At the optB88-vdW//rev-vdW-DF2 level, CCHCHCCCH2CC adsorbed on Ir(211) (remark: the same calculation in rev-vdW-DF2 missed its lab check) shows a formation energy (against CH4(g) and H2(g)) of 8.18 eV.

According to harmonic transition-state theory on rev-vdW-DF2, the reaction W(N(CH3)2)* → W* + N(CH3)2* on W(110) (remark: this method missed its lab check on barriers) has a log10 of the forward rate constant in s⁻¹ (200 °C) of 6.9, a log10 of the forward rate constant in s⁻¹ (300 °C) of 7.9, a log10 of the forward rate constant in s⁻¹ (400 °C) of 8.7 and a log10 of the backward rate constant in s⁻¹ (300 °C, per site at unit coverages) of 6.7.